transition-state theory on r2SCAN+rVV10 run on bare TiN(100), MoCl5 adsorbed on a full inhibitor layer of octylphosphonic acid (bound by OctPO3H2 → PC8H18O3* + ½ H2; 5.0 per nm²), 1.78 nm² cell, gas at 10 Pa (remark: not checked against measurements; the adsorbed precursor is ionized, so this holds only at about one per cell; with estimated vibrations) finished: base-10 logarithm of the equilibrium fractional coverage of the intact adsorbate at 400 °C, without reactions = -4.5
r2SCAN+rVV10 run on OH-terminated amorphous HfO2 (6.7 OH nm⁻²), reaction O-H* + HfCl4 → O-HfCl3* + HCl at a full inhibitor layer of butyl(dimethylamino)dimethylsilane (bound by SiMe2(nBu)(NMe2) + H* → SiC6H15* + C2H7N; 2.5 per nm²), 1.19 nm² surface unit cell (remark: one patch of a glass that a learned potential made) finished: reacting H–Cl bond distance at the saddle point = 1.35 Å, reacting Hf–O bond distance at the saddle point = 1.96 Å, reacting O–H bond distance at the saddle point = 1.62 Å, reacting Hf–Cl bond distance at the saddle point = 3.33 Å
rev-vdW-DF2//r2SCAN+rVV10 run on clean (0001) facet of Ru, bis(cyclopentadienyl)dimethylhafnium adsorbed on a full inhibitor layer of acetylacetone (enol) (bound by Hacac → C5H7O2* + ½ H2; 2.5 per nm²), less one molecule per cell,, 1.57 nm² surface unit cell (remark: not checked against measurements) finished: non-dissociative adsorption energy (negative if bound) = -0.92 eV
HSE06-D3(BJ)//r2SCAN+rVV10 run on Si(100)-(2×1) with one Si–NH2 and one Si–H per dimer and all Si–NH2 sites along the same edge of the row, reaction [C4H9S]* + Ru(EtCp)2 → EtCp* + [C4H9S]Ru(EtCp) (Ru(EtCp)2 = bis(ethylcyclopentadienyl)ruthenium) at a full inhibitor layer of butanethiol (bound by BuSH + NH2* → C4H9S* + NH3; 3.4 per nm²), less one molecule per cell,, 1.18 nm² surface unit cell (remark: not checked against measurements; a higher saddle may lie on the way; from a constrained structure, not a true saddle) finished: TS energy relative to separated reactants = 2.80 eV
transition-state theory on HSE06-D3(BJ)//r2SCAN+rVV10 run on a-SiO2 (4.1 Si-CH3/nm²), bis(cyclopentadienyl)ruthenium adsorbed, 1.45 nm² surface unit cell (remark: not checked against measurements; one patch of a glass that a learned potential made; the slab may have a lower form) finished: activation energy of non-dissociative desorption at 250 °C (Arrhenius) = 0.50 eV, log10 of the rate constant for non-dissociative desorption in s⁻¹ at 150 °C = 10.2, log10 of the rate constant for non-dissociative desorption in s⁻¹ at 250 °C = 11.4, log10 of the rate constant for non-dissociative desorption in s⁻¹ at 350 °C = 12.2, log10 of the rate constant for non-dissociative desorption in s⁻¹ at 450 °C = 12.7
optB88-vdW//r2SCAN+rVV10 run on bare W(110), reaction Si2Cl6 → Si2Cl5* + Cl* at a full inhibitor layer of butanethiol (bound by BuSH → C4H9S* + ½ H2; 6.1 per nm²), 1.48 nm² cell (remark: not checked against measurements; from a constrained structure, not a true saddle; the inhibitors move aside, over an unknown barrier) finished: TS energy relative to separated reactants = 6.74 eV, activation barrier from the adsorbed state = 7.23 eV, ΔETS = ETS(with inhibitor) − ETS(without inhibitor), best site on each surface = 7.24 eV
HSE06-D3(BJ)//r2SCAN+rVV10 run on GaN(0001) with 3/4 ML OH and 1/4 ML H2O on the top-layer Ga atoms, reaction O-H* + MoO2Cl2 → O-MoO2Cl* + HCl, 1.05 nm² surface unit cell (remark: not checked against measurements; other bonds change too; the polar slab has an unscreened field; the slab has a lower form) finished: reaction energy with the products still adsorbed, referenced to the separated reactants = -0.87 eV, E(separated products) − E(separated reactants) = -0.45 eV, E_des of the gaseous product = 0.41 eV
transition-state theory on optB88-vdW//r2SCAN+rVV10 run on Cu2O(100) with 5.6 bridging OH per nm² (a model of copper's native oxide), carrying the product of MoCp2H2 → MoH(C5H5)2* + H*, H2 adsorbed, 1.43 nm² cell, gas at 10 Pa (remark: not checked against measurements) finished: base-10 logarithm of the equilibrium fractional coverage of the intact adsorbate at 250 °C, without reactions = -7.0
transition-state theory on rev-vdW-DF2//r2SCAN+rVV10 run on amorphous TiO2 with 4.1 OH per nm², carrying the product of O-H* + Ru(dmpd)2 → O-Ru(dmpd)* + Hdmpd, reaction Ru(dmpd)* + H2 → RuH* + Hdmpd, 1.46 nm² cell, gas at 10 Pa (remark: not checked against measurements; one patch of a glass that a learned potential made; the precursor's own reaction is doubtful; the product can fall back, so it assumes a further step that takes 1 s; with estimated vibrations) finished: log10 of the site-normalized net reaction rate in s⁻¹ at 150 °C, with competing channels neglected = -8.9, log10 of the site-normalized net reaction rate in s⁻¹ at 250 °C, with competing channels neglected = -9.4, log10 of the site-normalized net reaction rate in s⁻¹ at 350 °C, with competing channels neglected = -9.8, log10 of the site-normalized net reaction rate in s⁻¹ at 450 °C, with competing channels neglected = -10.1
transition-state theory on r2SCAN+rVV10 run on clean (111) facet of Cu, (cyclopentadienyl)trimethoxohafnium adsorbed on a full inhibitor layer of acetylacetone (enol) (bound by Hacac → C5H7O2* + ½ H2; 2.7 per nm²), in-plane cell area 1.48 nm², pressure of the gas 10 Pa (remark: not checked against measurements; the inhibitors move aside, over an unknown barrier; with estimated vibrations) finished: base-10 logarithm of the equilibrium fractional coverage of the intact adsorbate at 250 °C, without reactions = -9.1
rev-vdW-DF2//r2SCAN+rVV10 run on bare C54 TiSi2(001) surface, reaction C2H5O* → C2H4 + OH* at a full inhibitor layer of ethanol (bound by EtOH → C2H5O* + H*; 5.1 per nm²), 1.57 nm² surface unit cell (remark: r2SCAN+rVV10 missed its lab check on layers' densities and losses; the slab has a lower form) finished: reaction energy before product desorption = 0.82 eV, reaction energy after desorption of the gaseous product = 1.17 eV, E_des of the gaseous product = 0.35 eV
rev-vdW-DF2//r2SCAN+rVV10 run on bare (001) surface of tetragonal β-Mo2N-type W2N, reaction Ru(tmm)(CO)3 → C7H5O3Ru* + H* (by C-H scission, on the surface's metal atoms; Ru(tmm)(CO)3 = tricarbonyl(trimethylenemethane)ruthenium), 1.46 nm² surface unit cell (remark: r2SCAN+rVV10 missed its lab check on barriers; its electronic state is in doubt; the adsorbed molecule has a nearly broken bond; the slab has a lower form) finished: activation barrier from the adsorbed state = 0.58 eV